First-principles data

crystal & space group & system & functional & remark & CBM effective mass [m₀] \\
\hline
pyrochlore Y₂Mn₂O₇ & - & +2% biaxial strain in the (110) plane, other dimensions held & GGA-PBEsol & doubtful & 1.08 \\
rhombohedral NaBiO₃ & No. 161 & - & r²SCAN & - & 0.66 \\
trigonal LaLuO₃ & No. 156 & on the lattice of LaScO3 & DFT-LDA & doubtful & 1.21 \\
rhombohedral Ba₃AsPO₈ & No. 160 & - & GGA-PBE & - & 0.51 \\
orthorhombic ZrWO₅ & No. 31 & - & GGA-PBE & - & 0.79 \\
trigonal Se & No. 152 & +1.5% biaxial strain in the (0001) plane & PBEsol+D3(BJ) & doubtful: the gap is so narrow that the bands may be inverted & 0.06 \\
tetragonal SrAl₂ZrO₆ & No. 123 & at 4 GPa & GGA-PBE & - & 0.62 \\
orthorhombic GeSi₅ & No. 51 & - & AM05 & doubtful & 0.26 \\